[PET-OMAD-S (machine-learned potential)] N8Si3Zr3 in R3, no. 146: Hill-averaged shear modulus GH = 72.48 GPa, VRH-averaged elastic modulus E = 188.5 GPa, elastic stiffness coefficient c11 = 245.9 GPa, elastic stiffness coefficient c12 = 113.2 GPa, elastic stiffness coefficient c13 = 92.08 GPa, elastic stiffness coefficient c33 = 336.6 GPa
[MACE-MPA-0 (machine-learned potential)] Ba2O6RuTi in P4/mmm, no. 123 (remark: without LO-TO splitting): highest phonon wavenumber at q = 0 (without LO–TO splitting) = 609 cm^-1
[PBE] ZrOS in F-43m: E_f = -1.84 eV atom⁻¹
[rev-vdW-DF2] cubic GaN: orientationally averaged effective hole mass (harmonic average) = 0.309 m0 [experiment: GaN (P63mc): hole mass 0.6 m_e (density-of-states)]